First-principles data

HSE06 run on monoclinic HfO₂ (space group P2₁/c, #14), niobium–yttrium complex (Nb_Hf–Y_Hf), charge -1, spin 1/2, about C1 symmetry, nucleus: Hf with 7 O at 2.04 to 2.24 Å, 3.4 Å from the atom with the most spin (remark: hardly checked against measurements for such a metal; the isotropic part lacks core polarization) finished: principal ¹⁷⁷Hf hyperfine value (smallest in size) = 16.9 MHz, principal ¹⁷⁷Hf hyperfine value (middle in size) = 17.6 MHz, principal ¹⁷⁷Hf hyperfine value (largest in size) = 18.4 MHz
HSE06 run on ordered Hf₀.₅Zr₀.₅O₂ (space group Pc, #7), nitrogen–silicon complex (N_O–Si_Hf), polar orthorhombic phase, Hf and Zr in alternate (001) planes, charge +2, spin 1/2, on the O site with 2 Hf and 2 Zr at a mean 2.19 Å, about C1 symmetry, nucleus: Hf with 7 O at 2.09 to 2.24 Å, 3.5 Å from the atom with the most spin (remark: the isotropic part lacks core polarization) finished: principal ¹⁷⁷Hf hyperfine value (smallest in size) = -4.22 MHz, principal ¹⁷⁷Hf hyperfine value (middle in size) = -4.58 MHz, principal ¹⁷⁷Hf hyperfine value (largest in size) = -5.41 MHz